Compound, Space group, Theory, Remark, Formation energy [eV per atom], experimental value
WPt₅Zn₄, #123, HSE06, doubtful: it includes the strain energy of another functional's geometry, -0.6, -
CaY₅Ru₄, #123, HSE06, doubtful: it includes the strain energy of another functional's geometry, -0.4, -
CaCu₂Ge, #194, PET-MAD-S 1.6 (machine-learned potential), -, -0.3, -
CsKI₂O₆, #6, SevenNet-0 (machine-learned potential), -, -1.0, -
LaIrGa₃, #107, SCAN+rVV10, doubtful: it includes the strain energy of another functional's geometry, -0.8, -
BaPt₂Al₂, #139, LDA, doubtful: it includes the strain energy of another functional's geometry, -0.9, -
ZrSc2Ir6Co3, C2/m, PET-OMat-S (machine-learned potential), -, -0.5, -
In₅Te₂SeS₂, #166, r2SCAN+SOC, doubtful: it includes the strain energy of another functional's geometry, -0.5, -
Cd4O2TeSe, I-4, MACE-MPA-0 (machine-learned potential), -, -0.8, -
MoNiB₂, #11, OFR2, doubtful: it includes the strain energy of another functional's geometry, -0.4, -
Mn₂Co₄Au₂N, #139, HSE06, doubtful: it includes the strain energy of another functional's geometry, 0.0, -
Ti6Ag5Au3, Amm2, PBEsol, -, -0.2, -
MnCo4Ga5, P4/mmm, MACE-MPA-0 (machine-learned potential), -, -0.3, -
CsRhSe₂, #160, MACE-MPA-0 (machine-learned potential), -, -0.7, -
ordered Zr₀.₆Ti₀.₄N, #71, PET-MAD-S 1.6 (machine-learned potential), -, -1.9, -
HfZr₂S₃Te₃, #1, r2SCAN+D3(BJ), doubtful: it includes the strain energy of another functional's geometry, -1.4, -
Sc2ZrPd, P4/mmm, TM, doubtful: it includes the strain energy of another functional's geometry, -0.4, -
SrPdP, #187, SevenNet-0 (machine-learned potential), -, -1.0, -
ZnAs2, P21/c, HSE06, doubtful: it includes the strain energy of another functional's geometry, -0.2, "formation enthalpy -41.8 kJ/mol, or -0.144 eV/atom (single crystal, 298.15 K)"
In₃Ga₃P₂As₄, #21, MACE-MPA-0+D3(BJ) (machine-learned potential), -, -0.2, -
AgCu2Al, Pmmn, MACE-MPA-0 (machine-learned potential), -, -0.1, -
Ti8Al2CN5, P-3m1, OFR2, doubtful: it includes the strain energy of another functional's geometry, -1.6, -
ordered Ta₀.₂₅Nb₀.₇₅W, #47, rMS-RPBEl, doubtful: it includes the strain energy of another functional's geometry, -0.1, -
CaLaRh2Sn4, P-1, LDA, doubtful: it includes the strain energy of another functional's geometry, -0.8, -
Mn₂Co₂₁B₆, #225, HSE06, doubtful: it includes the strain energy of another functional's geometry, -0.1, -
Cs₂AgCuO₄, #38, r2SCAN+rVV10, doubtful: it includes the strain energy of another functional's geometry, -1.0, -
ZrTi₂Re₈Al, #156, MACE-MPA-0 (machine-learned potential), -, -0.2, -
AgCuAu2Sn2, Cmme, PET-OMat-S (machine-learned potential), -, -0.1, -
Ca₄Cu, #114, SevenNet-l3i5 (machine-learned potential), -, 0.0, -
Mg₄ZnSSe₄, #1, r2SCAN+rVV10, -, -1.4, -
CaInF₆, #225, PET-MAD-S 1.6 (machine-learned potential), -, -2.9, -
Ag₂InGaTe₄, #121, HSE06, -, -0.4, -